Calculated properties

Calculations on substitutional Ca on the Ba site (site 2 of 2) in Ba3ZrFe2O9 [P-3m1] (1 in 9) with HSE06 hybrid DFT (remark: doubtful: the cells may differ in a second way, such as a distortion that only some of them made, so their differences needn't come from the stated change) yield an energy of substitution of -0.15 eV.
Calculations on substitutional Cl on the S site (site 7 of 7) in Mg3Pb5S7Se [Cm] (1 in 21) with HSE06 hybrid DFT (remark: doubtful: it includes the strain energy of another functional's geometry) yield an energy of substitution of -0.14 eV.
Calculations on substitutional Au on the Nb site (site 2 of 2) in NbIr [Pmma] (1 in 12) with SevenNet-l3i5 (machine-learned potential) yield an energy of substitution of 0.85 eV.
With r2SCAN+D3(BJ), we obtain for substitutional Al on the C site in copper(I) dicyanamide [Cmcm] (1 in 12) an energy of substitution of -0.18 eV.
With SevenNet-l3i5 (machine-learned potential), we obtain for Zn substituting for Sn (4-fold site) in La2Pd4Sn3Ge [C222] (1 in 9) an energy of substitution of 0.19 eV.
Calculations on substitutional N on the O site (site 2 of 3) in SrHfV2O8 [C2/m] (1 in 32) with DFT (PBEsol) yield an energy of substitution of 5.32 eV.
With PET-OMAD-S (machine-learned potential), we obtain for substitutional Mo on the Ta site in Ta2RhC [R-3m] (1 in 14) an energy of substitution of 0.89 eV.
With HSE06 hybrid DFT, we obtain for substitutional Ti on the vanadium site in VRuPtNi [Pmmm] (1 in 8) an energy of substitution of -1.32 eV.
Calculations on substitutional Cd on the Sb site (4-fold site) in La2Pd4AuSb3 [C222] (1 in 9) with PET-MAD-S 1.6 (machine-learned potential) yield an energy of substitution of 0.88 eV.
Calculations on Cd substituting for Au in CaAuBi [Cmc21] (1 in 8) with DFT (PBEsol) yield an energy of substitution of 0.98 eV.
With SevenNet-0 (machine-learned potential), we obtain for substitutional P on the As site (site 2 of 3) in La2RuNi3As4 [C222] (1 in 12) an energy of substitution of -0.42 eV.
With optPBE-vdW, we obtain for Lu substituting for Sc (site 1 of 3) in Sc5IrZn4 [P4/mmm] (1 in 20) (remark: doubtful: it includes the strain energy of another functional's geometry) an energy of substitution of 0.15 eV.